{"compound": "2H-MoS2 (P63/mmc) with As on 2.08% of the S sites (7.7×10²⁰ cm⁻³)", "system": "bulk layered crystal, periodic array of neutral dopants, at the undoped r2SCAN+rVV10 lattice, no spin-orbit coupling", "method": "TASK on r2SCAN+rVV10 geometries", "remark": "the same calculation in HSE06 missed its lab check; the band edge that is followed isn't the host's outermost in this method", "calculated change in the band gap (undoped host with as many holes in jellium) [eV]": 0.007}
{"compound": "hexagonal 2H-MoTe2 (P63/mmc) with Te sites 2.08% occupied by As (5.4×10²⁰ dopants/cm³)", "system": "periodically doped bulk layered solid, neutral dopants, cell held at the pristine r2SCAN+rVV10 size and shape, no spin-orbit interaction", "method": "r2SCAN on r2SCAN+rVV10 geometries", "remark": "the same calculation in HSE06 missed its lab check", "calculated change in the band gap (undoped host with as many holes in jellium) [eV]": 0.005}